Calculated properties

## InSrN (P4/nmm, #129)
HSE06 hybrid DFT results
atomic volume: 21 A^3/atom